| Compound | Theory | Remark | Energy of substitutional Cr relative to the lowest-energy Cr configuration there [eV] | Energy of the Cr_Cu–V_Cu pair relative to the most stable Cr state there [eV] |
|---|---|---|---|---|
| migration of Cr atoms through the bulk copper lattice | r²SCAN | this method missed its lab check | 0.00 | 1.14 |